Lu₂ScNb (Pmm2) by LDA => ΔEf 0.17 eV atom⁻¹
Ag₉InAuBi (P3m1) by PW91 (remark: doubtful: it includes the strain energy of another functional's geometry) => ΔEf 0.00 eV atom⁻¹
Al₂NP (P3m1) by r²SCAN => ΔEf -0.84 eV atom⁻¹
MnNi₂V₃O₉ (Cmc2₁) by PBE+U => ΔEf -1.98 eV atom⁻¹
AgPbF₆ (P1̄) by PW91 (remark: doubtful: it includes the strain energy of another functional's geometry) => ΔEf -1.60 eV atom⁻¹
MoReSe₄ (P6̄m2) by r²SCAN (remark: doubtful: it includes the strain energy of another functional's geometry) => ΔEf -0.41 eV atom⁻¹
Ta₃SbSe₁₀ (P4mm) by r²SCAN (remark: doubtful: it includes the strain energy of another functional's geometry) => ΔEf -0.18 eV atom⁻¹
ScPb2BiO6 (Amm2) by GGA-PBEsol => ΔEf -1.66 eV atom⁻¹